Computed values

## Sn solute at the Σ5(210)[001] STGB in bcc W, one solute atom per 0.90 nm²
r²SCAN results
remark: this method missed its lab check
ΔE_seg for the most stable segregation site, bulk W substitutional reference (negative = attractive): -1.30 eV